{"compound": "BaSb2P", "space_group": "No. 12", "method": "r2SCAN + spin-orbit coupling", "valence-band spin-splitting energy [meV]": 0.00, "valence-band spin-splitting coefficient α [eV Å]": 0.00, "energy separation of the spin-split conduction bands [meV]": 0.00, "coefficient α of the linear-in-k spin splitting in the conduction band [eV Å]": 0.00}
{"compound": "Ba3Sb4", "space_group": "No. 43", "method": "r2SCAN+rVV10", "Ba 5p electron count per atom (filled states)": 6.0, "occupied Ba 5p band center relative to the valence band maximum [eV]": -13.38, "Sb 5s electron count per atom (filled states)": 1.8, "occupied Sb 5s band center relative to the valence band maximum [eV]": -8.46, "Sb 5p electron count per atom (filled states)": 4.2, "occupied Sb 5p band center relative to the valence band maximum [eV]": -1.64}
{"compound": "Ti2Ni2GeSb", "space_group": "I-42d", "method": "r2SCAN", "V/N [Å³ per atom]": 16}
{"compound": "K3BAs2", "space_group": "C2/c", "method": "r2SCAN+rVV10", "bulk modulus B [GPa]": 20}
{"compound": "SrMgCu2Zn2", "space_group": "No. 164", "method": "r2SCAN", "4d-projected local density of states at the Fermi level per eV per strontium atom": 0.61, "3d-projected local density of states at the Fermi level per eV per copper atom": 0.064, "3d-projected local density of states at the Fermi level per eV per zinc atom": 0.006}
{"compound": "CsEr2Cu3S5", "space_group": "Cmcm", "method": "r2SCAN", "density [g/cm³]": 5.95}
{"compound": "LaCoP", "space_group": "No. 194", "method": "r2SCAN", "spectral width of the indefinite-permittivity range [eV]": 0.00, "average interband ε₂ between 800 and 2500 nm": 32}
{"compound": "CaLa2Pd3", "space_group": "No. 123", "method": "r2SCAN", "spectral width of the indefinite-permittivity range [eV]": 0.00, "average interband ε₂ between 800 and 2500 nm": 16}
{"compound": "Na3Ga(SO4)3", "space_group": "No. 148", "method": "r2SCAN", "CBM effective mass [m0]": 0.68}
{"compound": "Cu2CoF8", "space_group": "P-1", "method": "HSE06", "theoretical direct band gap [eV]": 0.77}
{"compound": "phosphorus oxynitride (PON)", "space_group": "No. 1", "method": "r2SCAN", "energy separation ΔE to the next valence band [eV]": 0.12}
{"compound": "Sr3MoN4", "space_group": "No. 31", "method": "r2SCAN", "shear elastic modulus [GPa]": 15.0, "elastic modulus (E) [GPa]": 42.3, "Poisson's ratio": 0.41, "density [g/cm³]": 4.47, "bulk modulus of elasticity [GPa]": 73.1, "A_U": 12}
{"compound": "Ba2PdGa", "space_group": "R3m", "method": "r2SCAN+rVV10", "unscreened intraband plasma energy [eV]": 2.74, "smallest principal Drude plasma energy ħω_p [eV]": 1.96, "energy of the lowest-lying plasmon [eV]": 5.55, "−ε_1/ε_2 at 633 nm": 0.87, "opaque-surface solar absorptance α_sol [%]": 43, "light transmittance τ_v of a 10 nm layer [%]": 54}
{"compound": "CaLaF5", "space_group": "C2/c", "method": "r2SCAN", "average Bader volume of Ca [Å³]": 12.6, "average Bader volume of La [Å³]": 17.1, "average Bader volume of F [Å³]": 13.8}
{"compound": "La8PdPt5", "space_group": "No. 82", "method": "r2SCAN", "Pt 5d electron count per atom (filled states)": 8.9, "Pt 5d-band center vs. E_F (occupied states) [eV]": -3.65}
{"compound": "La2Pt4P3", "space_group": "No. 119", "method": "r2SCAN", "real dielectric function ε_1(633 nm)": 5.2, "imaginary dielectric function ε_2(633 nm)": 15}
{"compound": "RbNiScCl6", "space_group": "No. 149", "method": "r2SCAN+U+rVV10 shifted to the HSE06 gap", "n(E ⊥ c) at 589 nm": 1.76, "index of refraction along c at a wavelength of 589 nm": 1.73}
{"compound": "Eu2Mg(BO3)2", "space_group": "No. 12", "method": "r2SCAN", "hole eff. mass (a direction) [m0]": 5.9, "hole eff. mass (b direction) [m0]": 11}
{"compound": "La3Au2O", "space_group": "No. 15", "method": "r2SCAN", "avg. Bader charge (La) [e]": 1.55, "avg. Bader charge (Au) [e]": -1.63, "avg. Bader charge (O) [e]": -1.39}
{"compound": "Y2RhGa3", "space_group": "P63/mmc", "method": "r2SCAN", "Y 4d electron count per atom (filled states)": 2.1, "Y 4d-band center vs. E_F (occupied states) [eV]": -2.49, "Rh 4d electron count per atom (filled states)": 8.3, "Rh 4d-band center vs. E_F (occupied states) [eV]": -2.88, "Ga 4s electron count per atom (filled states)": 1.0, "Ga 4s-band center vs. E_F (occupied states) [eV]": -7.02}
{"compound": "SmRuGe", "space_group": "No. 129", "method": "r2SCAN", "remark": "metallic, and in good metals electrons carry most of the heat", "Wiedemann–Franz electronic thermal conductivity at 300 K [W/mK]": 13, "bulk modulus divided by modulus of rigidity": 1.95, "longitudinal speed of sound [km s⁻¹]": 4.32, "transverse elastic wave velocity v_t [km s⁻¹]": 2.38, "Debye sound velocity v_D [km s⁻¹]": 2.66, "Debye temperature θ_D [K]": 289, "minimal lattice thermal conductivity (k_min) [W/mK]": 0.67}
{"compound": "Am2O2I", "space_group": "No. 12", "method": "r2SCAN", "Fermi-level density of states [per eV per atom]": 0.41}
{"compound": "Sr2Pd3CuAs4", "space_group": "No. 115", "method": "r2SCAN", "Pd 4d electron count per atom (filled states)": 9.3, "Pd 4d-band center vs. E_F (occupied states) [eV]": -3.46, "Cu 3d electron count per atom (filled states)": 9.8, "Cu 3d-band center vs. E_F (occupied states) [eV]": -2.84, "As 4s electron count per atom (filled states)": 1.7, "As 4s-band center vs. E_F (occupied states) [eV]": -11.18}
{"compound": "AgV4Te8", "space_group": "No. 216", "method": "r2SCAN+rVV10", "E_f [eV atom⁻¹]": -0.4}
{"compound": "KEuS2", "space_group": "No. 166", "method": "r2SCAN+rVV10", "Fermi-level density of states [per eV per atom]": 0.66}
{"compound": "BaMg2PtZn", "space_group": "I4mm", "method": "r2SCAN", "stiffness matrix element C11 [GPa]": 66.3, "stiffness matrix element C12 [GPa]": 30.6, "stiffness matrix element C13 [GPa]": 37.5, "stiffness matrix element C33 [GPa]": 71.0, "stiffness matrix element C44 [GPa]": 21.2, "stiffness matrix element C66 [GPa]": 20.7}
{"compound": "Sr5Bi2O2", "space_group": "No. 123", "method": "GW (G0W0@r2SCAN)", "theoretical band gap [eV]": 1.7}
{"compound": "Ca3SbP", "space_group": "No. 12", "method": "r2SCAN+rVV10", "Ca–P nearest-neighbor distance [Å]": 2.72, "Ca–Sb nearest-neighbor distance [Å]": 3.13}
{"compound": "SrAc2HfO6", "space_group": "No. 146", "method": "r2SCAN", "E_f [eV atom⁻¹]": -3.6}
{"compound": "Ti5WIr4", "space_group": "P4/mmm", "method": "r2SCAN", "Drude plasma frequency [eV]": 4.43, "root mean square (RMS) electron velocity on the Fermi surface [×10⁵ m/s]": 3.69, "product of electrical resistivity ρ and carrier mean free path λ [×10⁻¹⁶ Ω m²]": 9.77, "minimum unscreened plasma frequency [eV]": 2.09, "largest principal plasma frequency [eV]": 5.22, "ρλ product along the best axis [×10⁻¹⁶ Ω m²]": 7.06}
{"compound": "Pd2AsTe", "space_group": "P21/c", "method": "r2SCAN", "Pd–As nearest-neighbor distance [Å]": 2.53, "Pd–Te nearest-neighbor distance [Å]": 2.67}
{"compound": "HfFeP", "space_group": "No. 62", "method": "r2SCAN", "stiffness matrix element C44 [GPa]": 124, "stiffness matrix element C55 [GPa]": 105, "stiffness matrix element C66 [GPa]": 154}